At the PW91 level, InAg2AuO2 [P2_1/m] (remark: doubtful: it includes the strain energy of another functional's geometry) shows a mixing enthalpy with respect to Pmma InAu3O2 and Pmma InAg3O2 of -24.16 meV/atom.